We ran HSE06 on r2SCAN geometries on GaN (hexagonal, P63mc) with 2.78% Sn occupancy on the N site (1.2×10²¹ cm⁻³) (periodic charge-neutral doping, pristine r2SCAN lattice constants, SOC not included) (remark: not checked against measurements) and found that its Sn-projected weight of the conduction-band edge is 1.0 % and its conduction-band-edge spin splitting ΔE_c (minority − majority) is 0.013 eV. When InAlP2 (P-4m2) containing 1.4×10²¹ Sn atoms/cm³ in place of 12.5% of the In atoms (ordered alloy, neutral dopants in a periodic supercell, undoped r2SCAN lattice parameters, without SOC) is calculated with r²SCAN (remark: not checked against measurements), the Sn-projected weight of the conduction-band edge is 10 % and the conduction-band-edge spin splitting ΔE_c (minority − majority) is 0.005 eV.